According to RPBE, the rearranged defect that started as N on the Au site in monoclinic AuAl [P2₁/m, monoclinic] (started at Au 2e, first neighbor Al at 2.59 Å, monoclinic angle 92°) (remark: not checked against measurements; a lower pair with a displaced host atom isn't counted; a host atom left its site as it relaxed) has an E_f − E_f,min for N sites, Au-rich limit bounded by zero native defect formation energy of 0.08 eV, an E_f − E_f,min for N sites, Al-rich limit bounded by zero native defect formation energy of 0.08 eV and a formation energy above that of the most favorable N site, for chemical potentials at the middle of their allowed range of 0.08 eV.

At the r2SCAN meta-GGA level, the N–vacancy complex (Nᵢ–V_Al) in tetragonal Al₃Nb [I4/mmm, tetragonal] (V_Al on the 2b site, D0₂₂ type) (remark: not checked against measurements) shows an E_f − E_f,min for N sites, Al-rich limit bounded by zero native defect formation energy of 2.73 eV, an E_f − E_f,min for N sites, Nb-rich limit bounded by zero native defect formation energy of 0.32 eV and a formation energy above that of the most favorable N site, for chemical potentials at the middle of their allowed range of 0.87 eV.